Calculated properties

When triclinic AgV2O6 (P-1) (at T = 300 K) is calculated with DFT (r2SCAN), the third-order anharmonic force in classically sampled thermal configurations as a percent of the harmonic force is 16, the % of heat-carrying phonon scattering from 4ph processes is 7 and the percentage of κ_lat carried by phonon coherences is 6. We ran DFT (r2SCAN) on Li2SiO3 (Cmc21) and found that its k²_max (thickness-shear mode) is 10.5 %, its maximum clamped-film piezoelectric constant e31,f is 0.66 C/m2 and its maximum energy harvesting figure of merit is 6.8 GPa. When n-type carriers in rhombohedral BiMg2GaO6 (R3) is calculated with r2SCAN + spin-orbit coupling, the Seebeck coefficient α for a doping density of 1e+18/cm³ at 300 K is -368 μV/K, the Seebeck coefficient α for a doping density of 1e+19/cm³ at 300 K is -181 μV/K and the Seebeck coefficient α for a doping density of 1e+20/cm³ at 300 K is -55 μV/K. When n-type carriers in tetragonal RbCuO (I4/mmm) is calculated with r2SCAN + spin-orbit coupling, the Seebeck coefficient α for a doping density of 1e+18/cm³ at 300 K is -450 μV/K, the Seebeck coefficient α for a doping density of 1e+19/cm³ at 300 K is -259 μV/K, the Seebeck coefficient α for a doping density of 1e+20/cm³ at 300 K is -108 μV/K and the Seebeck coefficient α for a doping density of 1e+21/cm³ at 300 K is -30 μV/K.